| compound | system | functional | shortest N(adsorbate)-Cu(surface) bond length [Å] |
|---|---|---|---|
| FNO adsorption complex on clean Cu(111) | coverage 1.14 per nm², reacted: split into F (on Cu) and NO (on Cu), 1 F-N bond opened | rev-vdW-DF2 | 1.98 |